* α-quartz SiO2 in P3221, As on Si's site next to C on Si's site, charge +1: DFT (r2SCAN) Q_O (Bader, single atom at r = 3.3 Å from the defect centre) -1.38 e, Q_Si (Bader, single atom at r = 3.5 Å from the defect centre) 3.24 e, Q_Si (Bader, single atom at r = 3.6 Å from the defect centre) 3.23 e, Q_Si (Bader, single atom at r = 3.9 Å from the defect centre) 3.23 e, Q_Si (Bader, single atom at r = 4.0 Å from the defect centre) 3.23 e, Q_O (Bader, single atom at r = 4.8 Å from the defect centre) -1.62 e
* alpha-aluminum oxide in R-3c, no. 167, C_Al–H_i complex, charge +2: DFT (r2SCAN) Q_O (Bader, single atom at r = 1.6 Å from the defect centre) -1.67 e, Q_Al (Bader, single atom at r = 1.7 Å from the defect centre) 2.51 e, Bader charge on a single O atom at 1.9 Å from the defect centre, the lower of 2 distinct values there -1.67 e, q_Bader(O) for one atom 1.9 Å from the defect center (higher of 2 distinct values at this distance) -1.37 e, Q_O (Bader, single atom at r = 2.0 Å from the defect centre) -1.37 e, Q_O (Bader, single atom at r = 2.1 Å from the defect centre) -1.37 e
* monoclinic hafnia in P21/c, no. 14, point defect C_i, charge +2: DFT (r2SCAN) average partial charge from Bader analysis of 2 oxygen atoms 1.3 Å away from the defect center -1.31 e, Q_Hf (Bader, single atom at r = 2.3 Å from the defect centre) 2.63 e, Q_O (Bader, single atom at r = 2.4 Å from the defect centre) -1.32 e, average partial charge from Bader analysis of 2 oxygen atoms 2.5 Å away from the defect center -1.27 e, Q_Hf (Bader, single atom at r = 2.6 Å from the defect centre) 2.61 e, Q_O (Bader, single atom at r = 2.7 Å from the defect centre) -1.35 e
* (2×2) phase of fcc-site O on Ir(111) at 1/4 ML coverage, O atom (in O2; bonded to O, and to 2 Ir of the surface) of reacted O3 (split into O2 (on Ir) and O (on Ir)), coverage 0.98 per nm²: r2SCAN on r2SCAN+rVV10 geometries (remark: other products may be lower) atoms-in-molecules (AIM) charge on O in the ground state -0.38 e, O Bader charge (core-hole state, incl. hole charge) -0.33 e, Bader electrons gained by the adsorbate upon core-hole creation (overestimates the charge transfer) 0.87
* IGZO (InGaZnO4) in P2/m, no. 10, Li_Zn–H_i complex, Ga and Zn ordered in rows, charge 0, atom: O with 2 Ga at 1.87 Å, 1 Li at 1.90 Å and 1 Zn at 2.29 Å, 1.9 Å from the defect: DFT (r2SCAN) QTAIM atomic charge of O in the ground state -1.33 e, defect-induced change in the Bader charge on oxygen -0.03 e
* monoclinic ZrO2 in P21/c, Cl on O's site next to interstitial O, charge +1, on the O site with 3 Zr at 2.05 to 2.16 Å: DFT (r2SCAN) Q_O (Bader, single atom at r = 2.7 Å from the defect centre) -1.30 e, Q_O (Bader, single atom at r = 2.9 Å from the defect centre) -1.35 e, Q_O (Bader, single atom at r = 3.2 Å from the defect centre) -1.35 e, Q_O (Bader, single atom at r = 3.3 Å from the defect centre) -1.35 e, Q_Zr (Bader, single atom at r = 3.3 Å from the defect centre) 2.67 e, average partial charge from Bader analysis of 2 oxygen atoms 3.5 Å away from the defect center -1.29 e
* clean RuAl(110), O atom (bonded to C; one of 3 alike) of intact adsorbed Mo(CO)6, coverage 1.00 per nm²: r2SCAN on r2SCAN+rVV10 geometries (remark: at best metastable, as a reacted form is lower) atoms-in-molecules (AIM) charge on O in the ground state -1.12 e, range (max − min) of O 1s shifts over like atoms in the initial-state approximation 0.19 eV